DFT results

the aqueous cleavage of the Si-O bond of Si(OH)3-OSi(OH)3 (a cluster model of SiO2) by HF, 3 further explicit waters, etchant at 1 mol/L, an alternative to the lowest path found, associative path; PBE0-D3(BJ)/SMD//B3LYP-D4 (remark: this method missed its lab check); Gibbs free energy barrier at 25 °C (largest rise from the reactants or any preceding minimum) 62.2 kJ mol⁻¹
wet-etch step in which aqueous F⁻ breaks the Si-H bond on silicon (modeled as the cluster SiH(SiH3)2-H), 2 additional explicit H₂O, etchant at 1 mol L⁻¹, associative reaction path; DLPNO-CCSD(T)/CBS//B3LYP-D4 plus ωB97M-V/SMD solvation (remark: this method missed its lab check); Gibbs free energy barrier at 25 °C (largest rise from the reactants or any preceding minimum) 118.6 kJ mol⁻¹; common logarithm of the transition-state theory (TST) rate per bond per second in 1 molar etchant at 25 °C -8.0
the aqueous cleavage of the Si-N bond of Si(OH)3-NHSiH3 (a cluster model of silicon nitride) by H2F3⁻, 3 further explicit waters, etchant at 1 mol/L, associative path; ωB97M-V/C-PCM//B3LYP-D4 (remark: this method missed its lab check; ωB97M-V's Si-N barriers are far below those from measured etch rates); Gibbs free energy barrier at 25 °C (largest rise from the reactants or any preceding minimum) 59.5 kJ mol⁻¹; common logarithm of the transition-state theory (TST) rate per bond per second in 1 molar etchant at 25 °C 2.4
HF-aided aqueous reaction of water with the SiO2 model cluster Si(OSiH3)(OH)2-OSiH3 that breaks the Si–O bond, 3 additional explicit H₂O, etchant at 1 mol L⁻¹, associative reaction path; r2SCAN-D4/SMD//B3LYP-D4 (remark: this method missed its lab check); Gibbs free energy barrier at 25 °C (largest rise from the reactants or any preceding minimum) 83.1 kJ mol⁻¹; common logarithm of the transition-state theory (TST) rate per bond per second in 1 molar etchant at 25 °C -1.8
the aqueous oxidation of the Si-C bond of SiF3-CH3 (a cluster model of a low-k organosilicate) by HO2⁻, 3 further explicit waters, etchant at 1 mol/L, multistep oxidation; ωB97M-V/C-PCM//B3LYP-D4 (remark: this method missed its lab check; B3LYP-D4 and ωB97M-V disagree, so the saddle may be misplaced; probably too high, as this functional overestimates saddles with a long O-O bond); ΔG‡(25 °C, largest rise from reactants or any earlier minimum, incl. off-path) 139.0 kJ mol⁻¹; common logarithm of the transition-state theory (TST) rate per bond per second in 1 molar etchant at 25 °C -11.5
cleavage of the Si–Si bond in the Si cluster model Si(SiH3)F2-SiH3 by HF in water, 6 additional explicit H₂O, etchant at 1 mol L⁻¹, associative reaction path; LC-ωPBE-D3(BJ)/SMD//B3LYP-D4 (remark: this method missed its lab check; B3LYP-D4 and ωB97M-V disagree, so the saddle may be misplaced); Gibbs free energy barrier at 25 °C (largest rise from the reactants or any preceding minimum) 97.8 kJ mol⁻¹; common logarithm of the transition-state theory (TST) rate per bond per second in 1 molar etchant at 25 °C -4.3
H3PO4-aided aqueous reaction of water with the SiCN model cluster Si(CH3)2(NH2)-NHSiH3 that breaks the Si–N bond, 3 additional explicit H₂O, etchant at 1 mol L⁻¹, associative reaction path; PBE0-D3(BJ)/SMD//B3LYP-D4 (remark: this method missed its lab check; ωB97M-V's Si-N barriers are far below those from measured etch rates); Gibbs free energy barrier at 25 °C (largest rise from the reactants or any preceding minimum) 43.9 kJ mol⁻¹; common logarithm of the transition-state theory (TST) rate per bond per second in 1 molar etchant at 25 °C 5.1
aqueous cleavage of the Ti-N bond of Ti(OH)3-NHTi(OH)3 (a cluster model of the oxidised surface of a nitride of Ti) by HO2⁻ (keeping its O-O bond), microsolvated by 3 extra waters, 1 mol/L etchant, metal binds the entering ligand first; ωB97M-V/C-PCM//B3LYP-D4 (remark: this method missed its lab check; a lower path may exist; the metal has fewer neighbors than in many solids, so may react far more easily than its film; the metal may hold too few waters; ωB97M-V's barriers on metals are below measured ones; forms with a further bridge, which can be much lower, were left out); ΔG‡(25 °C, largest rise from reactants or any earlier minimum, incl. off-path) 32.7 kJ mol⁻¹; common logarithm of the transition-state theory (TST) rate per bond per second in 1 molar etchant at 25 °C 7.1
aqueous cleavage of the Si-Si bond of Si(OH)-Si across the dimer of a nine-atom cage cut from Si(100) and capped with H (a cluster model of silicon) by F⁻, 3 additional explicit H₂O, etchant at 1 mol L⁻¹, associative reaction path; LC-ωPBE-D3(BJ)/SMD//B3LYP-D4 (remark: this method missed its lab check); Gibbs free energy barrier at 25 °C (largest rise from the reactants or any preceding minimum) 79.1 kJ mol⁻¹; common logarithm of the transition-state theory (TST) rate per bond per second in 1 molar etchant at 25 °C -1.1
aqueous cleavage of the Si-O bond of Si(CH(CH3)2)(OH)2-OSiH3 (a cluster model of a low-k film or a silane's monolayer) by HF with H3O⁺, 3 additional explicit water molecules, 1 M preassociated etchant, associative pathway; ωB97M-V/C-PCM//B3LYP-D4 (remark: this method missed its lab check); Gibbs free energy barrier at 25 °C (largest rise from the reactants or any preceding minimum) 68.3 kJ mol⁻¹; log10 of the per-bond transition state theory rate in s⁻¹ at 25 °C with 1 M preformed etchant complex 0.8
hydrolytic cleavage of the germanium–tellurium bond of the GeTe model compound GeH2(OH)-TeGeH3 by H3O⁺ in aqueous acid, explicit solvation by 3 extra waters, 1 molar etchant, direct channel, not via an adduct; r2SCAN-D4/SMD//B3LYP-D4 (remark: this method missed its lab check; probably too high, as the hydronium must stay beside the bond); Gibbs free energy barrier at 25 °C (largest rise from the reactants or any preceding minimum) 98.2 kJ mol⁻¹; common logarithm of the transition-state theory (TST) rate per bond per second in 1 molar etchant at 25 °C -4.4
aqueous cleavage of the Al-N bond of Al(OH)2(H2O)-NHAl(OH)2(H2O) (a cluster model of AlN) by H2O2 (keeping its O-O bond), microsolvated by 3 extra waters, 1 mol/L etchant, metal binds the entering ligand first; DLPNO-CCSD(T)/CBS//B3LYP-D4 plus ωB97M-V/SMD solvation (remark: this method missed its lab check; the metal has fewer neighbors than in many solids, so may react far more easily than its film; the metal may hold too few waters; ωB97M-V's barriers on metals are below measured ones; forms with a further bridge, which can be much lower, were left out); Gibbs free energy barrier at 25 °C (largest rise from the reactants or any preceding minimum) 62.1 kJ mol⁻¹; common logarithm of the transition-state theory (TST) rate per bond per second in 1 molar etchant at 25 °C 1.9
the aqueous cleavage of the Si-N bond of SiH2(NH2)-NHSiH3 (a cluster model of hydrogen-rich nitride or polysilazane) by HF with H3O⁺, 3 further explicit waters, etchant at 1 mol/L, its parts already together, an alternative to the lowest path found, associative path; ωB97M-V/SMD//B3LYP-D4 (remark: this method missed its lab check; rough, as a constrained structure stands in for a saddle; ωB97M-V's Si-N barriers are far below those from measured etch rates); Gibbs free energy barrier at 25 °C (largest rise from the reactants or any preceding minimum) 16.6 kJ mol⁻¹
Al–Sb bond oxidation in Al(OH)2(H2O)-SbH2 (AlSb cluster model) by aqueous Br2, oxidation in a single elementary step, 1 molar etchant, 3 more waters included explicitly; ωB97M-V/SMD//B3LYP-D4 (remark: this method missed its lab check; the metal has fewer neighbors than in many solids, so may react far more easily than its film; the metal may hold too few waters; ωB97M-V's barriers on metals are below measured ones); Gibbs free energy barrier at 25 °C (largest rise from the reactants or any preceding minimum) 28.7 kJ mol⁻¹; common logarithm of the transition-state theory (TST) rate per bond per second in 1 molar etchant at 25 °C 7.8
Si-N bond breaking by H3PO4(aq) in a cluster model of polysilazane or H-rich silicon nitride (SiH(NH2)2-NHSiH3), 3 additional explicit H₂O, etchant at 1 mol L⁻¹, associative reaction path; PBE0-D3(BJ)/SMD//B3LYP-D4 (remark: this method missed its lab check; probably overstates the barrier, as another protonated group would leave first; ωB97M-V's Si-N barriers are far below those from measured etch rates); Gibbs free energy barrier at 25 °C (largest rise from the reactants or any preceding minimum) 23.9 kJ mol⁻¹; common logarithm of the transition-state theory (TST) rate per bond per second in 1 molar etchant at 25 °C 8.6
F⁻-promoted Si–O bond hydrolysis of the SiO2 cluster model Si(OH)2F-OSi(OH)3 in water, 3 additional explicit H₂O, etchant at 1 mol L⁻¹, associative reaction path; ωB97M-V/C-PCM//B3LYP-D4 (remark: this method missed its lab check); Gibbs free energy barrier at 25 °C (largest rise from the reactants or any preceding minimum) 52.8 kJ mol⁻¹; common logarithm of the transition-state theory (TST) rate per bond per second in 1 molar etchant at 25 °C 3.5
the aqueous cleavage of the Si-O bond of Si(OSiH3)2F-OSiH3 (a cluster model of SiO2) by two HF, 3 further explicit waters, etchant at 1 mol/L, its parts already together, associative path; r2SCAN-D4/SMD//B3LYP-D4 (remark: this method missed its lab check); Gibbs free energy barrier at 25 °C (largest rise from the reactants or any preceding minimum) 57.3 kJ mol⁻¹; log10 of the per-bond transition state theory rate in s⁻¹ at 25 °C with 1 M preformed etchant complex 2.8
the aqueous cleavage of the Si-C bond of Si(CH3)2(OH)-CH3 (a cluster model of a low-k organosilicate) by OH⁻, 3 further explicit waters, etchant at 1 mol/L, an alternative to the lowest path found, associative path; r2SCAN-D4/SMD//B3LYP-D4 (remark: this method missed its lab check); Gibbs free energy barrier at 25 °C (largest rise from the reactants or any preceding minimum) 144.9 kJ mol⁻¹
the aqueous cleavage of the In-P bond of InCl2(H2O)-PH2 (a cluster model of InP) by OH⁻, 3 further explicit waters, etchant at 1 mol/L, hydrolysis; PBE0-D3(BJ)/SMD//B3LYP-D4 (remark: this method missed its lab check; the metal has fewer neighbors than in many solids, so may react far more easily than its film; the metal may hold too few waters; ωB97M-V's barriers on metals are below measured ones); Gibbs free energy barrier at 25 °C (largest rise from the reactants or any preceding minimum) 95.3 kJ mol⁻¹; common logarithm of the transition-state theory (TST) rate per bond per second in 1 molar etchant at 25 °C -3.9
aqueous Si(OH)2F-H + HF reaction (Si-H cleavage), 3 additional explicit water molecules, 1 M etchant, associative pathway, not the lowest path found; LC-ωPBE-D3(BJ)/SMD//B3LYP-D4 (remark: this method missed its lab check); Gibbs free energy barrier at 25 °C (largest rise from the reactants or any preceding minimum) 76.2 kJ mol⁻¹
the aqueous cleavage of the Ge-O bond of GeH2(GeH3)-OH (a cluster model of germanium) by HF, 3 further explicit waters, etchant at 1 mol/L, associative path; PBE0-D3(BJ)/SMD//B3LYP-D4 (remark: this method missed its lab check); Gibbs free energy barrier at 25 °C (largest rise from the reactants or any preceding minimum) 63.4 kJ mol⁻¹; common logarithm of the transition-state theory (TST) rate per bond per second in 1 molar etchant at 25 °C 1.7
aqueous-phase hydrolysis of the Y-O linkage by water in the Y(OH)2(H2O)-OY(OH)2(H2O) cluster representing Y2O3, neat H₂O, hydrolytic route, 3 added explicit H₂O; PBE0-D3(BJ)/SMD//B3LYP-D4 (remark: this method missed its lab check; rough, as its top isn't a saddle; the metal has fewer neighbors than in many solids, so may react far more easily than its film; the metal may hold too few waters; ωB97M-V's barriers on metals are below measured ones; forms with a further bridge, which can be much lower, were left out); Gibbs free energy barrier at 25 °C (largest rise from the reactants or any preceding minimum) 26.9 kJ mol⁻¹; common logarithm of the transition-state theory (TST) rate per bond per second in pure water at 25 °C 8.1
Si–O bond hydrolysis of the low-k SiCOH model cluster Si(CH3)3-OSiH3 in liquid water, +3 explicit H2O, pure H2O, direct, no adduct; ωB97M-V/C-PCM//B3LYP-D4 (remark: this method missed its lab check); Gibbs free energy barrier at 25 °C (largest rise from the reactants or any preceding minimum) 162.3 kJ mol⁻¹; common logarithm of the transition-state theory (TST) rate per bond per second in pure water at 25 °C -15.6
reaction of NH2OH, via its O atom, with the SiO2 cluster model Si(OSiH3)2(OH)-OSiH3 that breaks the Si–O bond in aqueous solution, 3 additional explicit water molecules, 1 M etchant, associative pathway, not the lowest path found; LC-ωPBE-D3(BJ)/SMD//B3LYP-D4 (remark: this method missed its lab check); Gibbs free energy barrier at 25 °C (largest rise from the reactants or any preceding minimum) 91.6 kJ mol⁻¹
the aqueous oxidation of the Si-Sn bond of Si(OH)3-SnH3 (a cluster model of SiGeSn) by peracetic acid, 3 further explicit waters, etchant at 1 mol/L, an alternative to the lowest path found, one-step oxidation; ωB97M-V/C-PCM//B3LYP-D4 (remark: this method missed its lab check); Gibbs free energy barrier at 25 °C (largest rise from the reactants or any preceding minimum) 105.5 kJ mol⁻¹
aqueous cleavage of the Si-N bond of Si(OH)3-NH2 (a cluster model of silicon nitride) by NH2OH (by its O), 3 additional explicit water molecules, 1 M etchant, associative pathway, not the lowest path found; ωB97M-V/C-PCM//B3LYP-D4 (remark: this method missed its lab check; ωB97M-V's Si-N barriers are far below those from measured etch rates); Gibbs free energy barrier at 25 °C (largest rise from the reactants or any preceding minimum) 67.4 kJ mol⁻¹
aqueous-phase HF2⁻ attack cleaving the B–O linkage of a B(OH)2-OSi(OH)3 cluster representing borosilicate glass, 3 additional explicit water molecules, 1 M etchant, associative pathway, not the lowest path found; LC-ωPBE-D3(BJ)/SMD//B3LYP-D4 (remark: this method missed its lab check); Gibbs free energy barrier at 25 °C (largest rise from the reactants or any preceding minimum) 45.2 kJ mol⁻¹
the aqueous cleavage of the Si-O bond of SiF3-OSiF3 (a cluster model of SiO2) by HF, 3 further explicit waters, etchant at 1 mol/L, associative path; ωB97M-V/C-PCM//B3LYP-D4 (remark: this method missed its lab check); Gibbs free energy barrier at 25 °C (largest rise from the reactants or any preceding minimum) 29.0 kJ mol⁻¹; common logarithm of the transition-state theory (TST) rate per bond per second in 1 molar etchant at 25 °C 7.7
the aqueous cleavage of the Si-H bond of Si(SiH3)3-H (a cluster model of silicon) by H2F3⁻, 3 further explicit waters, etchant at 1 mol/L, associative path; ωB97M-V/SMD//B3LYP-D4 (remark: this method missed its lab check); Gibbs free energy barrier at 25 °C (largest rise from the reactants or any preceding minimum) 87.3 kJ mol⁻¹; common logarithm of the transition-state theory (TST) rate per bond per second in 1 molar etchant at 25 °C -2.5; log10 of the dilute-limit bimolecular TST rate constant per bond in M⁻¹ s⁻¹ at 25 °C -2.5
aqueous cleavage of the Si-F bond of Si(OH)3-F by HO2⁻ (keeping its O-O bond), 3 additional explicit H₂O, etchant at 1 mol L⁻¹, associative reaction path; ωB97M-V/SMD//B3LYP-D4 (remark: this method missed its lab check); Gibbs free energy barrier at 25 °C (largest rise from the reactants or any preceding minimum) 31.0 kJ mol⁻¹; common logarithm of the transition-state theory (TST) rate per bond per second in 1 molar etchant at 25 °C 7.4
Si(OH)3-NH2 + H3PO4 reaction in water (Si–N bond breaking, silicon nitride cluster model), 1 further explicit water, etchant at 1 mol/L, associative path; PBE0-D3(BJ)/SMD//B3LYP-D4 (remark: this method missed its lab check; ωB97M-V's Si-N barriers are far below those from measured etch rates); Gibbs free energy barrier at 25 °C (largest rise from the reactants or any preceding minimum) 25.3 kJ mol⁻¹; common logarithm of the transition-state theory (TST) rate per bond per second in 1 molar etchant at 25 °C 8.4
cleavage of the Si-N bond in Si(NH2)(OH)2-NHSiH3 (a Si3N4 model cluster) by aqueous F⁻, 3 additional explicit water molecules, 1 M etchant, associative pathway, not the lowest path found; LC-ωPBE-D3(BJ)/SMD//B3LYP-D4 (remark: this method missed its lab check; ωB97M-V's Si-N barriers are far below those from measured etch rates); Gibbs free energy barrier at 25 °C (largest rise from the reactants or any preceding minimum) 77.2 kJ mol⁻¹